Calculated properties

Y3Cu4Au2 (C2/m) by r2SCAN -> plasma frequency 4.97 eV, rms Fermi velocity 5.95 ×10⁵ m/s, resistivity times mean free path 12.7 ×10⁻¹⁶ Ω m², lowest plasma frequency 3.87 eV, highest plasma frequency 5.52 eV, resistivity times mean free path along best axis 10.6 ×10⁻¹⁶ Ω m²
CrNpOSe2 (C2/m) by r2SCAN -> plasma frequency 0.40 eV, rms Fermi velocity 0.83 ×10⁵ m/s, resistivity times mean free path 299 ×10⁻¹⁶ Ω m², lowest plasma frequency 0.32 eV, highest plasma frequency 0.47 eV, resistivity times mean free path along best axis 224 ×10⁻¹⁶ Ω m²
Re3Ge7 (Cmcm) by r2SCAN -> plasma frequency 1.36 eV, rms Fermi velocity 2.75 ×10⁵ m/s, resistivity times mean free path 74.6 ×10⁻¹⁶ Ω m², lowest plasma frequency 0.96 eV, highest plasma frequency 1.87 eV, resistivity times mean free path along best axis 37.9 ×10⁻¹⁶ Ω m²
Hf3Zr4Co2 (C2/m) by r2SCAN -> plasma frequency 2.49 eV, rms Fermi velocity 2.28 ×10⁵ m/s, resistivity times mean free path 19.3 ×10⁻¹⁶ Ω m², lowest plasma frequency 1.84 eV, highest plasma frequency 3.23 eV, resistivity times mean free path along best axis 12.0 ×10⁻¹⁶ Ω m²
RhCuGa2 (Cmme) by r2SCAN -> plasma frequency 2.29 eV, rms Fermi velocity 5.00 ×10⁵ m/s, resistivity times mean free path 53.9 ×10⁻¹⁶ Ω m², lowest plasma frequency 2.12 eV, highest plasma frequency 2.51 eV, resistivity times mean free path along best axis 38.8 ×10⁻¹⁶ Ω m²
Pa2CmO6 (P-3m1) by r2SCAN -> plasma frequency 1.19 eV, rms Fermi velocity 1.55 ×10⁵ m/s, resistivity times mean free path 56.5 ×10⁻¹⁶ Ω m², lowest plasma frequency 0.15 eV, highest plasma frequency 1.46 eV, resistivity times mean free path along best axis 38.0 ×10⁻¹⁶ Ω m²
Ti5MoIr4 (P4/mmm) by r2SCAN -> plasma frequency 4.28 eV, rms Fermi velocity 3.54 ×10⁵ m/s, resistivity times mean free path 10.2 ×10⁻¹⁶ Ω m², lowest plasma frequency 2.12 eV, highest plasma frequency 5.03 eV, resistivity times mean free path along best axis 7.44 ×10⁻¹⁶ Ω m²
LuNiSn4 (Cmmm) by r2SCAN -> plasma frequency 4.31 eV, rms Fermi velocity 6.67 ×10⁵ m/s, resistivity times mean free path 19.9 ×10⁻¹⁶ Ω m², lowest plasma frequency 2.49 eV, highest plasma frequency 5.25 eV, resistivity times mean free path along best axis 13.5 ×10⁻¹⁶ Ω m²
IrAgZn2 (Fm-3m) by r2SCAN -> plasma frequency 7.22 eV, rms Fermi velocity 9.47 ×10⁵ m/s, resistivity times mean free path 9.35 ×10⁻¹⁶ Ω m²
HfTi2SnC (P4/mmm) by r2SCAN -> plasma frequency 1.68 eV, rms Fermi velocity 2.26 ×10⁵ m/s, resistivity times mean free path 42.6 ×10⁻¹⁶ Ω m², lowest plasma frequency 1.47 eV, highest plasma frequency 1.78 eV, resistivity times mean free path along best axis 37.4 ×10⁻¹⁶ Ω m²
Y3FeIn3Ge2 (P-62m) by r2SCAN -> plasma frequency 1.11 eV, rms Fermi velocity 1.83 ×10⁵ m/s, resistivity times mean free path 84.4 ×10⁻¹⁶ Ω m², lowest plasma frequency 0.97 eV, highest plasma frequency 1.36 eV, resistivity times mean free path along best axis 58.2 ×10⁻¹⁶ Ω m²
ThRhGa (P-62m) by r2SCAN -> plasma frequency 3.31 eV, rms Fermi velocity 3.84 ×10⁵ m/s, resistivity times mean free path 17.8 ×10⁻¹⁶ Ω m², lowest plasma frequency 3.01 eV, highest plasma frequency 3.82 eV, resistivity times mean free path along best axis 13.4 ×10⁻¹⁶ Ω m²
Y6Rh2Sn (Immm) by r2SCAN -> plasma frequency 1.71 eV, rms Fermi velocity 2.16 ×10⁵ m/s, resistivity times mean free path 40.0 ×10⁻¹⁶ Ω m², lowest plasma frequency 1.48 eV, highest plasma frequency 2.04 eV, resistivity times mean free path along best axis 27.4 ×10⁻¹⁶ Ω m²
Ni2SnSe3 (R-3m) by r2SCAN+rVV10 -> plasma frequency 3.53 eV, rms Fermi velocity 4.68 ×10⁵ m/s, resistivity times mean free path 19.9 ×10⁻¹⁶ Ω m², lowest plasma frequency 3.43 eV, highest plasma frequency 3.74 eV, resistivity times mean free path along best axis 19.1 ×10⁻¹⁶ Ω m²
Y2Pd5In (I4mm) by r2SCAN -> plasma frequency 3.40 eV, rms Fermi velocity 4.53 ×10⁵ m/s, resistivity times mean free path 21.0 ×10⁻¹⁶ Ω m², lowest plasma frequency 3.32 eV, highest plasma frequency 3.55 eV, resistivity times mean free path along best axis 17.9 ×10⁻¹⁶ Ω m²
LaMgPd2Ga2 (P-3m1) by r2SCAN -> plasma frequency 4.65 eV, rms Fermi velocity 5.99 ×10⁵ m/s, resistivity times mean free path 14.6 ×10⁻¹⁶ Ω m², lowest plasma frequency 3.74 eV, highest plasma frequency 5.05 eV, resistivity times mean free path along best axis 13.2 ×10⁻¹⁶ Ω m²
V2Pd8Cu (C2/m) by r2SCAN -> plasma frequency 3.26 eV, rms Fermi velocity 2.80 ×10⁵ m/s, resistivity times mean free path 15.1 ×10⁻¹⁶ Ω m², lowest plasma frequency 3.03 eV, highest plasma frequency 3.61 eV, resistivity times mean free path along best axis 13.0 ×10⁻¹⁶ Ω m²
HfMnB4 (P6/mmm) by r2SCAN -> plasma frequency 2.96 eV, rms Fermi velocity 4.91 ×10⁵ m/s, resistivity times mean free path 29.7 ×10⁻¹⁶ Ω m², lowest plasma frequency 2.22 eV, highest plasma frequency 3.26 eV, resistivity times mean free path along best axis 24.5 ×10⁻¹⁶ Ω m²
Mn3B2 (P4/mbm) by r2SCAN -> plasma frequency 3.49 eV, rms Fermi velocity 2.65 ×10⁵ m/s, resistivity times mean free path 12.1 ×10⁻¹⁶ Ω m², lowest plasma frequency 3.28 eV, highest plasma frequency 3.87 eV, resistivity times mean free path along best axis 10.3 ×10⁻¹⁶ Ω m²
La8PdCu2 (C2/m) by r2SCAN -> plasma frequency 2.44 eV, rms Fermi velocity 2.83 ×10⁵ m/s, resistivity times mean free path 24.8 ×10⁻¹⁶ Ω m², lowest plasma frequency 1.86 eV, highest plasma frequency 2.86 eV, resistivity times mean free path along best axis 18.4 ×10⁻¹⁶ Ω m²
ScZr2 (C2/c) by r2SCAN -> plasma frequency 2.87 eV, rms Fermi velocity 2.81 ×10⁵ m/s, resistivity times mean free path 18.3 ×10⁻¹⁶ Ω m², lowest plasma frequency 2.66 eV, highest plasma frequency 3.02 eV, resistivity times mean free path along best axis 17.1 ×10⁻¹⁶ Ω m²
Mn3CoRh2As3 (Amm2) by r2SCAN -> plasma frequency 2.54 eV, rms Fermi velocity 2.48 ×10⁵ m/s, resistivity times mean free path 21.8 ×10⁻¹⁶ Ω m², lowest plasma frequency 2.23 eV, highest plasma frequency 2.96 eV, resistivity times mean free path along best axis 15.8 ×10⁻¹⁶ Ω m²
Ca3PtZn (P21/c) by r2SCAN -> plasma frequency 2.68 eV, rms Fermi velocity 3.45 ×10⁵ m/s, resistivity times mean free path 25.3 ×10⁻¹⁶ Ω m², lowest plasma frequency 2.35 eV, highest plasma frequency 3.00 eV, resistivity times mean free path along best axis 20.7 ×10⁻¹⁶ Ω m²
Mn3Se4 (P-1) by r2SCAN -> plasma frequency 0.87 eV, rms Fermi velocity 2.35 ×10⁵ m/s, resistivity times mean free path 173 ×10⁻¹⁶ Ω m², lowest plasma frequency 0.54 eV, highest plasma frequency 1.17 eV, resistivity times mean free path along best axis 112 ×10⁻¹⁶ Ω m²